Simulation summary

Q: What does DFT (r2SCAN) give for cubic sodium bismuthide?
A: The volume is 27.5 Å³/atom.

Task: estimate the DFT (r2SCAN) result for Co$_{4}$ZrLuB$_{4}$ in P4/mmm, No. 123.
Answer: volume 10.6 Å³/atom

Q: What does DFT (r2SCAN) give for lithium thioantimonate in I$\bar{4}$2m, No. 121?
A: The volume is 21.8 Å³/atom.

Q: What does r2SCAN+rVV10 give for H$_{12}$O$_{20}$K$_{3}$LiS$_{4}$ in Pc, No. 7?
A: The volume is 11.3 Å³/atom.